First-principles data

Formula & Symmetry & System & Functional & Remark & Substitution energy E_sub [eV] \\
\hline
vanadia & P-1 & substitutional Y impurity at the vanadium site (5-fold site), 1-in-8 replacement & hybrid DFT (HSE06) & doubtful: it includes the strain energy of another functional's geometry & 1.60 \\
WNbTa2S8 & P3m1 & substitutional Cl impurity at the S site (site 4 of 8), 1-in-32 replacement & r2SCAN+SOC & doubtful: it includes the strain energy of another functional's geometry & -0.77 \\
GaIn2Sc3N6 & P-3m1 & substitutional C impurity at the N site (next to 3 Ga and 3 In), 1-in-18 replacement & r2SCAN+D3(BJ) & - & 3.29 \\
hP12-tungsten diboride & - & substitutional Ir impurity at the W site, 1-in-16 replacement & MACE-MPA-0 (machine-learned potential) & - & 1.13 \\
rhombohedral arsenic(III) telluride & - & substitutional Pb impurity at the As site, 1-in-14 replacement & PBEsol+D3(BJ) & doubtful: it includes the strain energy of another functional's geometry & 0.18 \\
inverse Heusler CoFe2Ge & - & substitutional Mo impurity at the Ge site, 1-in-8 replacement & MACE-MPA-0 (machine-learned potential) & - & 0.90 \\
Zn2Ni6C & Fm-3m & substitutional Al impurity at the Zn site, 1-in-8 replacement & hybrid DFT (HSE06) & doubtful: it includes the strain energy of another functional's geometry & -1.05 \\
Al3Cr & I4/mmm & substitutional Mo impurity at the Cr site, 1-in-8 replacement & hybrid DFT (HSE06) & - & -0.53 \\
CoMn2Ge & F-43m & substitutional Cr impurity at the Ge site, 1-in-8 replacement & DFT (PBEsol) & doubtful & 0.83 \\
Nb2HfB4 & Immm & substitutional Ga impurity at the B site (9-fold site), 1-in-20 replacement & hybrid DFT (HSE06) & - & 2.58 \\
zinc blende indium(III) arsenide & - & substitutional Re impurity at the In site, 1-in-16 replacement & TM & - & 3.22 \\
Al6C3N2 & R-3m & Cr substituting for Al (next to 3 C), 1 in 18 & GAM & doubtful: it includes the strain energy of another functional's geometry & 0.79 \\
B2 TiRu & Pm-3m & Si substituting for Ti, 1 in 16 & DFT (r2SCAN) & - & -0.21 \\
Fe13Ge3 & Pm-3m & substitutional Zn impurity at the Ge site, 1-in-6 replacement & r2SCAN+rVV10 & - & 0.28 \\
TaNi3 & P63/mmc & Mo substituting for Ta, 1 in 6 & GAM & - & 1.20 \\
AlNb2 & I4/mcm & substitutional Zn impurity at the Al site, 1-in-16 replacement & DFT (r2SCAN) & - & 0.52 \\
BiSc4AsSe2 & P2/m & substitutional S impurity at the Se site (site 2 of 2), 1-in-8 replacement & DFT (r2SCAN) & - & -0.60 \\
Ir2Ga & P2/m & Co substituting for Ir (next to 6 Ga and 7 Ir), 1 in 16 & vdW-DF2 & doubtful: it includes the strain energy of another functional's geometry & 0.12 \\
NbRhCuIn & F-43m & Hf substituting for Nb, 1 in 8 & r2SCAN+SOC & - & -0.83 \\
ScInMn2O6 & R3 & Ge substituting for In, 1 in 4 & hybrid DFT (HSE06) & doubtful: it includes the strain energy of another functional's geometry & -0.99 \\
HfTi3CN3 & Pm-3m & substitutional Sn impurity at the Hf site, 1-in-4 replacement & r2SCAN+SOC & - & 6.59 \\
CoNi7Si2Ge2 & Pm & Fe substituting for Ni (next to 1 Co, 1 Ge, 7 Ni and 4 Si), 1 in 14 & DFT-LDA & doubtful: it includes the strain energy of another functional's geometry & 0.52 \\
InCuAu2 & I-4m2 & substitutional Hg impurity at the In site, 1-in-9 replacement & r2SCAN+SOC & doubtful: it includes the strain energy of another functional's geometry & 0.64 \\
hafnium germanate & C2/c & substitutional Pb impurity at the Hf site, 1-in-4 replacement & mBEEF & doubtful: it includes the strain energy of another functional's geometry & 9.19 \\
Sr-hardystonite (strontium zinc silicate) & - & substitutional Sb impurity at the Zn site, 1-in-4 replacement & DFT (PBEsol) & doubtful: two programs disagree under PBEsol & 4.00 \\
Ga3PdSc4 & Pmm2 & substitutional Nb impurity at the Sc site (next to 7 Ga), 1-in-16 replacement & PET-MAD-S 1.6 (machine-learned potential) & - & 0.90 \\
Pt2YMg4 & P4_2/mnm & substitutional Ag impurity at the Mg site, 1-in-32 replacement & DFT (PBEsol) & - & 0.20 \\
SbAsS3 & Pnma & substitutional Hg impurity at the Sb site, 1-in-8 replacement & DFT-LDA & doubtful: it includes the strain energy of another functional's geometry & 1.37 \\
ordered In0.5Ga0.5Sb & Pm & substitutional Si impurity at the Sb site (site 5 of 6), 1-in-12 replacement & SCAN+rVV10 & doubtful: it includes the strain energy of another functional's geometry & 0.80 \\
Ti3AlN2 & P63/mmc & Mn substituting for Ti (6-fold site), 1 in 24 & hybrid DFT (HSE06) & - & 3.20 \\
ordered Sc0.125Ga0.625Al0.25N & Cm & substitutional Si impurity at the Ga site (site 5 of 5), 1-in-10 replacement & DFT-LDA & doubtful: it includes the strain energy of another functional's geometry & 0.43 \\
Al6P5As & C222 & substitutional Hg impurity at the Al site (next to 1 As and 3 P), 1-in-24 replacement & hybrid DFT (HSE06) & doubtful: it includes the strain energy of another functional's geometry & 2.98 \\